Task: estimate the LAK with a full core hole on r²SCAN geometries result for an O atom (neighbours Ga at 1.91 Å (which has 4 O), In at 2.17 Å (6 O), In at 2.20 Å (5 O), In at 2.27 Å (6 O)) in InGaZnO4 (amorphous, quench rate = 270 K/ps) (pristine, quenched model 6, 1 eV broadening, energies calibrated against the measured ZnO peak) (remark: not checked against measurements; a learned potential made the glass).
Answer: O K-edge XAS peak cross-section (1st of 4 peaks) 1.36 Mb, X-ray absorption cross-section σ at the 2nd of 4 O K-edge peaks 0.54 Mb, maximum cross-section of the 3rd of 4 peaks in the O K-edge absorption spectrum 0.83 Mb and O K-edge absorption cross section at the 4th of 4 peaks 0.69 Mb

Q: What does r²SCAN with a full core hole give for an O atom (neighbours Ga at 1.82 Å (which has 5 O), Ga at 1.85 Å (5 O)) in amorphous ternary oxide containing indium and gallium in a mole ratio of 1 to 5 (pristine, quenched model 5, 1 eV broadening, energies calibrated against the measured ZnO peak) (remark: not checked against measurements; a learned potential made the glass)?
A: The O K-edge XAS peak cross-section (1st of 3 peaks) is 1.28 Mb, the X-ray absorption cross-section σ at the 2nd of 3 O K-edge peaks is 0.68 Mb and the maximum cross-section of the 3rd of 3 peaks in the O K-edge absorption spectrum is 0.49 Mb.

Task: estimate the LAK with a full core hole on r²SCAN geometries result for an O atom (neighbours Ga at 1.85 Å (which has 5 O), Ga at 1.87 Å (5 O), In at 2.21 Å (5 O)) in amorphous In-Ga-Zn oxide (In:Ga:Zn = 2:3:1) (defect-free, quenched sample 8, 1 eV broadening, energy scale calibrated to ZnO's measured peak) (remark: not checked against measurements; a learned potential made the glass).
Answer: O K-edge XAS peak cross-section (1st of 3 peaks) 0.89 Mb, X-ray absorption cross-section σ at the 2nd of 3 O K-edge peaks 1.26 Mb and maximum cross-section of the 3rd of 3 peaks in the O K-edge absorption spectrum 0.31 Mb

Q: What does LAK with a full core hole on r²SCAN geometries give for an O atom (neighbours Zn at 1.92 Å (which has 4 O), Zn at 2.03 Å (4 O), In at 2.05 Å (4 O)) in amorphous In-Ga-Zn oxide (In:Ga:Zn = 1:3:2) (defect-free, quenched sample 7, 1 eV broadening, energy scale calibrated to ZnO's measured peak) (remark: not checked against measurements; a learned potential made the glass)?
A: The O K-edge XAS peak cross-section (1st of 2 peaks) is 0.92 Mb and the X-ray absorption cross-section σ at the 2nd of 2 O K-edge peaks is 0.86 Mb.

Task: estimate the r²SCAN with a full core hole result for an O atom (of a hydroxyl; neighbours In at 2.27 Å (which has 5 O), In at 2.39 Å (6 O), In at 2.43 Å (6 O); H at 0.976 Å; 0.98 Å from the defect) at interstitial H (charge +1; as a hydroxyl; nearest metals In at 2.4 Å, In at 2.5 Å, In at 2.6 Å, In at 2.8 Å and In at 3.3 Å) in amorphous ternary oxide containing indium and zinc in a mole ratio of 5 to 1 (convolved with a 1 eV broadening function, energies calibrated on the observed peak of ZnO) (remark: not checked against measurements; a learned potential made the glass).
Answer: O K-edge XAS peak cross-section (1st of 2 peaks) 1.15 Mb and X-ray absorption cross-section σ at the 2nd of 2 O K-edge peaks 0.97 Mb

Q: What does r²SCAN with a full core hole give for an O atom (neighbours In at 2.07 Å (which has 5 O), In at 2.16 Å (5 O), In at 2.19 Å (6 O)) in amorphous ternary oxide containing indium and zinc in a mole ratio of 1 to 2 (pristine, quenched model 6, 1 eV broadening, energies calibrated against the measured ZnO peak) (remark: not checked against measurements; a learned potential made the glass)?
A: The O K-edge XAS peak cross-section (1st of 2 peaks) is 0.96 Mb and the X-ray absorption cross-section σ at the 2nd of 2 O K-edge peaks is 0.87 Mb.

Task: estimate the r²SCAN with half a core hole result for an O atom (neighbours Ga at 1.84 Å (which has 4 O), Ga at 1.89 Å (5 O), Ga at 2.11 Å (5 O)) in amorphous ternary oxide containing indium and gallium in a mole ratio of 1 to 2 (pristine, quenched model 7, 1 eV broadening, energies calibrated against the measured ZnO peak) (remark: not checked against measurements; a learned potential made the glass).
Answer: O K-edge XAS peak cross-section (1st of 3 peaks) 1.25 Mb, X-ray absorption cross-section σ at the 2nd of 3 O K-edge peaks 0.95 Mb and maximum cross-section of the 3rd of 3 peaks in the O K-edge absorption spectrum 0.45 Mb

Q: What does r²SCAN with half a core hole give for an O atom (of a hydroxyl; neighbours Ga at 1.88 Å (which has 5 O), Zn at 2.12 Å (4 O); H at 0.970 Å; 0.97 Å from the defect) at interstitial H (charge +1; as a hydroxyl; nearest metals Ga at 2.4 Å, Zn at 2.7 Å, Ga at 2.8 Å, Zn at 2.8 Å and Ga at 3.4 Å) in amorphous Ga-Zn oxide (Ga:Zn = 1:1) (1 eV broadening, energy scale calibrated to ZnO's measured peak) (remark: not checked against measurements; a learned potential made the glass)?
A: The O K-edge XAS peak cross-section (1st of 2 peaks) is 1.35 Mb and the X-ray absorption cross-section σ at the 2nd of 2 O K-edge peaks is 0.99 Mb.

Task: estimate the r²SCAN with a full core hole result for an O atom (neighbours Ga at 1.86 Å (which has 4 O), In at 2.24 Å (5 O), In at 2.26 Å (7 O), In at 2.32 Å (5 O)) in non-crystalline In–Ga–Zn oxide with [In]:[Ga]:[Zn] = 3:2:1 (pristine, quenched model 6, 1 eV broadening, energies calibrated against the measured ZnO peak) (remark: not checked against measurements; a learned potential made the glass).
Answer: O K-edge XAS peak cross-section (1st of 3 peaks) 1.06 Mb, X-ray absorption cross-section σ at the 2nd of 3 O K-edge peaks 0.67 Mb and maximum cross-section of the 3rd of 3 peaks in the O K-edge absorption spectrum 0.79 Mb

Task: estimate the r²SCAN with a full core hole result for an O atom (neighbours Ga at 1.86 Å (which has 4 O), Ga at 1.90 Å (5 O), In at 2.28 Å (6 O), In at 2.45 Å (6 O)) in amorphous ternary oxide containing indium and gallium in a mole ratio of 2 to 1 (pristine, quenched model 2, 1 eV broadening, energies calibrated against the measured ZnO peak) (remark: not checked against measurements; a learned potential made the glass).
Answer: O K-edge XAS peak cross-section (1st of 2 peaks) 1.23 Mb and X-ray absorption cross-section σ at the 2nd of 2 O K-edge peaks 0.98 Mb

Task: estimate the LAK with a full core hole on r²SCAN geometries result for an O atom (of a hydroxyl; neighbours Zn at 2.02 Å (which has 4 O), Zn at 2.11 Å (5 O), Zn at 2.12 Å (4 O); H at 0.968 Å; 0.97 Å from the defect) at interstitial H (charge +1; as a hydroxyl; nearest metals Zn at 2.3 Å, Zn at 2.4 Å, Zn at 2.5 Å, Zn at 2.7 Å and Zn at 2.7 Å) in amorphous ternary oxide containing gallium and zinc in a mole ratio of 1 to 5 (convolved with a 1 eV broadening function, energies calibrated on the observed peak of ZnO) (remark: not checked against measurements; a learned potential made the glass; includes a lasting rearrangement of the glass).
Answer: O K-edge XAS peak cross-section (1st of 2 peaks) 1.45 Mb and X-ray absorption cross-section σ at the 2nd of 2 O K-edge peaks 0.66 Mb

Q: What does LAK with a full core hole on r²SCAN geometries give for an O atom (neighbours Ga at 1.91 Å (which has 4 O), Zn at 2.03 Å (4 O), In at 2.11 Å (4 O), In at 2.22 Å (5 O); 2.43 Å from the defect) at an O vacancy (charge +2; the missing O was bonded to 2 In, 1 Ga and 1 Zn; nearest metals In at 2.0 Å, Zn at 2.3 Å, Ga at 2.3 Å, In at 2.7 Å and In at 3.4 Å) in non-crystalline In–Ga–Zn oxide with [In]:[Ga]:[Zn] = 4:2:3 (convolved with a 1 eV broadening function, energies calibrated on the observed peak of ZnO) (remark: not checked against measurements; a learned potential made the glass; the structure isn't a minimum in HSE06)?
A: The O K-edge XAS peak cross-section (1st of 2 peaks) is 0.96 Mb and the X-ray absorption cross-section σ at the 2nd of 2 O K-edge peaks is 0.51 Mb.

Task: estimate the LAK with a full core hole on r²SCAN geometries result for an O atom (neighbours Ga at 1.84 Å (which has 4 O), Ga at 1.88 Å (5 O), Ga at 1.89 Å (4 O)) in amorphous Ga2O3 (pristine, quenched model 5, 1 eV broadening, energies calibrated against the measured ZnO peak) (remark: not checked against measurements; a learned potential made the glass).
Answer: O K-edge XAS peak cross-section (1st of 3 peaks) 1.27 Mb, X-ray absorption cross-section σ at the 2nd of 3 O K-edge peaks 1.21 Mb and maximum cross-section of the 3rd of 3 peaks in the O K-edge absorption spectrum 0.34 Mb

Task: estimate the LAK with a full core hole on r²SCAN geometries result for an O atom (neighbours Ga at 1.81 Å (which has 4 O), Zn at 2.00 Å (5 O), In at 2.15 Å (6 O), In at 2.51 Å (6 O)) in non-crystalline In–Ga–Zn oxide with [In]:[Ga]:[Zn] = 2:2:1 (pristine, quenched model 8, 1 eV broadening, energies calibrated against the measured ZnO peak) (remark: not checked against measurements; a learned potential made the glass).
Answer: O K-edge XAS peak cross-section (1st of 3 peaks) 0.88 Mb, X-ray absorption cross-section σ at the 2nd of 3 O K-edge peaks 1.05 Mb and maximum cross-section of the 3rd of 3 peaks in the O K-edge absorption spectrum 0.62 Mb

Task: estimate the r²SCAN with a full core hole result for an O atom (neighbours Ga at 1.81 Å (which has 4 O), Zn at 1.98 Å (4 O), In at 2.08 Å (5 O)) in non-crystalline In–Ga–Zn oxide with [In]:[Ga]:[Zn] = 1:4:1 (pristine, quenched model 4, 1 eV broadening, energies calibrated against the measured ZnO peak) (remark: not checked against measurements; a learned potential made the glass).
Answer: O K-edge XAS peak cross-section (1st of 3 peaks) 0.90 Mb, X-ray absorption cross-section σ at the 2nd of 3 O K-edge peaks 0.85 Mb and maximum cross-section of the 3rd of 3 peaks in the O K-edge absorption spectrum 0.43 Mb

Q: What does r²SCAN with half a core hole give for an O atom (neighbours In at 2.03 Å (which has 5 O), In at 2.15 Å (6 O), In at 2.18 Å (6 O)) in amorphous ternary oxide containing indium and zinc in a mole ratio of 2 to 1 (pristine, quenched model 5, 1 eV broadening, energies calibrated against the measured ZnO peak) (remark: not checked against measurements; a learned potential made the glass)?
A: The O K-edge XAS peak cross-section (1st of 4 peaks) is 1.08 Mb, the X-ray absorption cross-section σ at the 2nd of 4 O K-edge peaks is 0.79 Mb, the maximum cross-section of the 3rd of 4 peaks in the O K-edge absorption spectrum is 0.79 Mb and the O K-edge absorption cross section at the 4th of 4 peaks is 0.57 Mb.

Task: estimate the r²SCAN with a full core hole result for an O atom (neighbours Ga at 1.83 Å (which has 4 O), Ga at 1.92 Å (4 O), Ga at 1.96 Å (3 O); 3.3 Å from the defect) at an O vacancy (charge 0; the missing O was bonded to 3 In and 1 Ga; nearest metals Ga at 1.6 Å, In at 2.1 Å, In at 2.6 Å, In at 2.6 Å and Ga at 3.6 Å) in amorphous ternary oxide containing indium and gallium in a mole ratio of 1 to 1 (convolved with a 1 eV broadening function, energies calibrated on the observed peak of ZnO) (remark: not checked against measurements; a learned potential made the glass).
Answer: O K-edge XAS peak cross-section (1st of 2 peaks) 1.26 Mb and X-ray absorption cross-section σ at the 2nd of 2 O K-edge peaks 0.98 Mb

Q: What does r²SCAN with a full core hole give for an O atom (neighbours Zn at 2.04 Å (which has 4 O), Zn at 2.05 Å (4 O), Zn at 2.07 Å (4 O), In at 2.07 Å (4 O); 2.31 Å from the defect) at an O vacancy (charge +2; the missing O was bonded to 2 In and 2 Zn; nearest metals In at 2.1 Å, In at 2.2 Å, Zn at 2.4 Å, Zn at 2.7 Å and Zn at 3.3 Å) in amorphous ternary oxide containing indium and zinc in a mole ratio of 1 to 1 (convolved with a 1 eV broadening function, energies calibrated on the observed peak of ZnO) (remark: not checked against measurements; a learned potential made the glass)?
A: The O K-edge XAS peak cross-section (1st of 2 peaks) is 1.01 Mb and the X-ray absorption cross-section σ at the 2nd of 2 O K-edge peaks is 0.40 Mb.

Task: estimate the r²SCAN with a full core hole result for an O atom (neighbours Ga at 1.87 Å (which has 4 O), Ga at 1.92 Å (4 O), In at 2.15 Å (6 O)) in non-crystalline In–Ga–Zn oxide with [In]:[Ga]:[Zn] = 2:1:1 (pristine, quenched model 7, 1 eV broadening, energies calibrated against the measured ZnO peak) (remark: not checked against measurements; a learned potential made the glass).
Answer: O K-edge XAS peak cross-section (1st of 2 peaks) 1.17 Mb and X-ray absorption cross-section σ at the 2nd of 2 O K-edge peaks 0.81 Mb

Task: estimate the r²SCAN with half a core hole result for an O atom (neighbours In at 2.08 Å (which has 6 O), In at 2.08 Å (6 O), In at 2.13 Å (5 O)) in non-crystalline In–Ga–Zn oxide with [In]:[Ga]:[Zn] = 4:1:1 (pristine, quenched model 5, 1 eV broadening, energies calibrated against the measured ZnO peak) (remark: not checked against measurements; a learned potential made the glass).
Answer: O K-edge XAS peak cross-section (1st of 2 peaks) 1.08 Mb and X-ray absorption cross-section σ at the 2nd of 2 O K-edge peaks 1.03 Mb

Q: What does LAK with a full core hole on r²SCAN geometries give for an O atom (neighbours Ga at 1.83 Å (which has 4 O), Ga at 1.88 Å (5 O), Zn at 2.04 Å (5 O), Ga at 2.13 Å (5 O)) in amorphous ternary oxide containing gallium and zinc in a mole ratio of 5 to 1 (pristine, quenched model 6, 1 eV broadening, energies calibrated against the measured ZnO peak) (remark: not checked against measurements; a learned potential made the glass)?
A: The O K-edge XAS peak cross-section (1st of 2 peaks) is 1.29 Mb and the X-ray absorption cross-section σ at the 2nd of 2 O K-edge peaks is 0.78 Mb.

Q: What does r²SCAN with half a core hole give for an O atom (neighbours Zn at 1.99 Å (which has 4 O), In at 2.06 Å (5 O), In at 2.14 Å (6 O)) in non-crystalline In–Ga–Zn oxide with [In]:[Ga]:[Zn] = 2:1:2 (pristine, quenched model 4, 1 eV broadening, energies calibrated against the measured ZnO peak) (remark: not checked against measurements; a learned potential made the glass)?
A: The O K-edge XAS peak cross-section (1st of 5 peaks) is 0.88 Mb, the X-ray absorption cross-section σ at the 2nd of 5 O K-edge peaks is 0.88 Mb, the maximum cross-section of the 3rd of 5 peaks in the O K-edge absorption spectrum is 0.84 Mb, the O K-edge absorption cross section at the 4th of 5 peaks is 0.81 Mb and the O K-edge absorption cross section at the 5th of 5 peaks is 0.57 Mb.

Task: estimate the LAK with a full core hole on r²SCAN geometries result for an O atom (neighbours Ga at 1.92 Å (which has 6 O), In at 2.13 Å (6 O), In at 2.20 Å (6 O), In at 2.23 Å (5 O)) in amorphous In-Ga oxide (In:Ga = 3:1) (defect-free, quenched sample 6, 1 eV broadening, energy scale calibrated to ZnO's measured peak) (remark: not checked against measurements; a learned potential made the glass).
Answer: O K-edge XAS peak cross-section (1st of 2 peaks) 0.79 Mb and X-ray absorption cross-section σ at the 2nd of 2 O K-edge peaks 0.82 Mb

Q: What does r²SCAN with half a core hole give for an O atom (neighbours In at 2.05 Å (which has 6 O), In at 2.05 Å (6 O), In at 2.11 Å (6 O)) in non-crystalline In–Ga–Zn oxide with [In]:[Ga]:[Zn] = 3:1:1 (pristine, quenched model 7, 1 eV broadening, energies calibrated against the measured ZnO peak) (remark: not checked against measurements; a learned potential made the glass)?
A: The O K-edge XAS peak cross-section (1st of 2 peaks) is 1.09 Mb and the X-ray absorption cross-section σ at the 2nd of 2 O K-edge peaks is 0.85 Mb.

Q: What does LAK with a full core hole on r²SCAN geometries give for an O atom (of a hydroxyl; neighbours Ga at 1.88 Å (which has 4 O), Zn at 2.02 Å (4 O); H at 0.980 Å; 0.98 Å from the defect) at interstitial H (charge +1; as a hydroxyl; nearest metals Ga at 2.4 Å, Zn at 2.4 Å, Ga at 2.6 Å, Ga at 3.1 Å and Ga at 3.3 Å) in amorphous ternary oxide containing gallium and zinc in a mole ratio of 2 to 1 (convolved with a 1 eV broadening function, energies calibrated on the observed peak of ZnO) (remark: not checked against measurements; a learned potential made the glass)?
A: The O K-edge XAS peak cross-section (1st of 4 peaks) is 1.05 Mb, the X-ray absorption cross-section σ at the 2nd of 4 O K-edge peaks is 1.24 Mb, the maximum cross-section of the 3rd of 4 peaks in the O K-edge absorption spectrum is 0.92 Mb and the O K-edge absorption cross section at the 4th of 4 peaks is 0.48 Mb.

Task: estimate the r²SCAN with half a core hole result for an O atom (neighbours Zn at 1.94 Å (which has 4 O), Zn at 1.96 Å (4 O), Zn at 1.97 Å (4 O), In at 2.36 Å (6 O)) in non-crystalline In–Ga–Zn oxide with [In]:[Ga]:[Zn] = 1:3:6 (pristine, quenched model 8, 1 eV broadening, energies calibrated against the measured ZnO peak) (remark: not checked against measurements; a learned potential made the glass).
Answer: O K-edge XAS peak cross-section (1st of 3 peaks) 1.28 Mb, X-ray absorption cross-section σ at the 2nd of 3 O K-edge peaks 0.88 Mb and maximum cross-section of the 3rd of 3 peaks in the O K-edge absorption spectrum 0.65 Mb

Task: estimate the LAK with a full core hole on r²SCAN geometries result for an O atom (neighbours Ga at 1.85 Å (which has 4 O), Zn at 2.10 Å (4 O), Zn at 2.11 Å (4 O), In at 2.48 Å (6 O); 1.64 Å from the defect) at an O vacancy (charge +2; the missing O was bonded to 1 In, 1 Ga and 2 Zn; nearest metals Zn at 1.9 Å, Zn at 2.2 Å, Ga at 2.4 Å, In at 2.6 Å and Zn at 3.1 Å) in non-crystalline In–Ga–Zn oxide with [In]:[Ga]:[Zn] = 5:1:6 (convolved with a 1 eV broadening function, energies calibrated on the observed peak of ZnO) (remark: not checked against measurements; a learned potential made the glass).
Answer: O K-edge XAS peak cross-section (1st of 3 peaks) 1.02 Mb, X-ray absorption cross-section σ at the 2nd of 3 O K-edge peaks 0.84 Mb and maximum cross-section of the 3rd of 3 peaks in the O K-edge absorption spectrum 0.65 Mb